Computed values

Within PBEsol on HSE06 geometries, W on Al's site in wurtzite AlN (P63mc) (charge -1, spin 2, about Cs symmetry, nucleus: N with 3 Al at 1.83 to 1.86 Å and 1 W at 2.16 Å, 2.16 Å from the atom with the most spin, mean of 2 alike) (remark: sensitive to the k-mesh; the sign means little, as η is near 1) is found to have a ¹⁴N quadrupole coupling constant e²qQ/h of -0.38 MHz.
Within HISS, a Cu-for-Si substitution in zinc blende SiGe (F-43m, #216) (chemically ordered alloy, total spin moment of 1 μ_B in the 0 charge state and 0 μ_B in the -1 charge state) (remark: the spin is unsure; a lower electronic state was found; the carrier changes its orbital on the way; from an extrapolated curve; such barriers missed their lab check, and real ones can be far lower) is found to have a classical thermal barrier for hole capture from the 1D configuration-coordinate model, starting charge state -1 of 0.30 eV.
A surface O atom (bonded to 3 Al, and to Zr of the adsorbate; 2.4 Å below the adsorbate-free surface's top heavy atom) beside the adsorbed product of the step O-H* + Zr(NMe2)4 → O-Zr(NMe2)3* + HNMe2 on chlorinated α-Al2O3(0001), with 5.1 terminal Cl and 5.1 bridging OH per nm² (coverage 0.73 per nm²) was studied in r2SCAN ΔSCF on r2SCAN+rVV10 geometries (remark: its lab check passed, but had no case like this; the product may have lower forms), where its O 1s binding energy (referenced to the vacuum level of the adsorbate-free surface, calibrated to one measured line) equals 538.18 eV, its O 1s binding energy shift relative to the substrate peak equals 0.06 eV, its O 1s XPS shift due to initial-state effects, measured from the substrate's own peak equals 0.54 eV and its final-state (screening) contribution to the O 1s binding energy shift from the substrate line equals -0.48 eV.
gaseous NF2Br (name: bromodifluoroamine) was studied in G0W0@ωB97X-D3(BJ)//ωB97X-D3(BJ), where its electron binding energy of occupied level 1, numbered downward from the highest with degenerate levels taken together equals 11.6 eV, its electron binding energy of occupied level 2, numbered downward from the highest with degenerate levels taken together equals 12.0 eV, its electron binding energy of occupied level 3, numbered downward from the highest with degenerate levels taken together equals 12.5 eV, its electron binding energy of occupied level 4, numbered downward from the highest with degenerate levels taken together equals 15.8 eV, its electron binding energy of occupied level 5, numbered downward from the highest with degenerate levels taken together equals 15.8 eV and its electron binding energy of occupied level 6, numbered downward from the highest with degenerate levels taken together equals 16.5 eV.
Within r²SCAN, substitutional Si on an Mo site at the coincidence interface between tetragonal MoSi₂(110) and O-terminated α-quartz SiO₂(0001) (Mo-site antisite 1.3 Å from the interface, one per 1.59 nm², 9:7 cell match, 19° rotation, SiO₂ strain 4.4% and 4%) (remark: not checked against measurements; an idealized interface, with no sites tried inside the SiO2; the partner has distorted) is found to have an E_seg relative to a substitutional site in bulk MoSi₂ (negative if bound) of -6.26 eV.
A defect pair of a F-for-O substitution and an In-for-Hf substitution in monoclinic hafnium oxide (O site (3 × Hf, 2.04–2.14 Å), q = -2) was studied in r²SCAN, where its net atomic charge from Bader analysis for one O atom 3.2 Å from the center of the defect equals -1.27 e, its net atomic charge from Bader analysis for one Hf atom 3.3 Å from the center of the defect equals 2.66 e, its net atomic charge from Bader analysis for one O atom 3.6 Å from the center of the defect equals -1.34 e, its net atomic charge from Bader analysis for one O atom 3.7 Å from the center of the defect equals -1.29 e, its net atomic charge from Bader analysis for one O atom 4.0 Å from the center of the defect equals -1.32 e and its O Bader charge (mean of 2 atoms, 4.1 Å from defect centre) equals -1.34 e.
Within CCSD(T)//ωB97X-D3(BJ), the gas-phase dissociative ionization e⁻ + GaMe3(SMe2) → GaMe2(SMe2) + CH3⁺ + 2 e⁻ (remark: not checked against measurements) is found to have a thermochemical threshold at 0 K of 13.11 eV.
(100) cleavage with V replacing Ti atoms at the fracture plane in cubic titanium nitride (Fm-3m, #225) (V coverage 2.79 nm⁻², i.e. 1 per 4 surface primitive cells, neutral supercell, 2.12 Å interplanar spacing at the cut, both fracture faces terminated by Ti and N) was studied in r²SCAN, where its largest site magnetic moment with the two halves pulled rigidly apart by 0.25 Å equals 1.60 Bohr magnetons, its largest site magnetic moment with the two halves pulled rigidly apart by 0.38 Å equals 1.63 Bohr magnetons, its largest site magnetic moment with the two halves pulled rigidly apart by 0.45 Å equals 1.64 Bohr magnetons, its largest site magnetic moment with the two halves pulled rigidly apart by 0.65 Å equals 1.66 Bohr magnetons, its largest site magnetic moment with the two halves pulled rigidly apart by 0.9 Å equals 1.66 Bohr magnetons and its largest site magnetic moment with the two halves pulled rigidly apart by 1.4 Å equals 1.66 Bohr magnetons.
Within r2SCAN+rVV10 with HSE06 band edges, a N-for-Se substitution in triclinic Ge₄Se₃S (P-1, #2) (chemically ordered alloy, 2i position with 3 germanium neighbours averaging 2.56 Å away, growth most favourable to incorporation there, nitrogen and selenium chemical potentials of -1.03 and -0.48 eV with respect to their elemental values) (remark: the defect may not keep this charge in a larger cell; not checked against measurements) is found to have a defect formation energy at the valence band maximum (q = +1) of 2.60 eV.
A defect pair of a Si vacancy defect and H at an interstitial site in low quartz (silica) (spin state with total moment 2 μB for defect charge +1 and 1 μB for defect charge 0) was studied in DD-r2SCAN (remark: such values missed their lab check), where its energy released on relaxing charge state +1 from the equilibrium geometry of charge state 0 to its own equals 2.89 eV and its energy released on relaxing charge state 0 from the equilibrium geometry of charge state +1 to its own equals 4.52 eV.
The band of the Ti-Cl stretch of Cl bonded to Ti (mixed with the Ti-O stretch of OH bonded to Ga and Ti; the higher in wavenumber of 2 such; one mode per cell) at the reacting site after the step O-H* + TiCl4 → O-TiCl3* + HCl on amorphous InGaZnO4 with 6.9 OH per nm² (1.2 nm² cell) was studied in r2SCAN+rVV10 (remark: such values missed their lab check in r2SCAN+rVV10; one small patch, and a learned potential made the glass; the product may have lower forms), where its harmonic normal-mode frequency equals 419 cm⁻¹ and its harmonic freq. (deuterated, H → D) equals 410 cm⁻¹.
Within CCSD(T)//ωB97X-D3(BJ), the gas-phase ion-pair formation e⁻ + InMe2(OAc) → InMe2⁺ + OAc⁻ + e⁻ (remark: not checked against measurements) is found to have a thermochemical threshold at 0 K of 7.31 eV.